Calculated properties

compound	space group	method	states at the Fermi level per eV per atom of its element (Ca 3d)	states at the Fermi level per eV per atom of its element (Ga 4s)	states at the Fermi level per eV per atom of its element (Ga 4p)	states at the Fermi level per eV per atom of its element (Al 3p)
CaMgGa2Al2	P-3m1	DFT-r2SCAN	0.43	0.063	0.41	0.26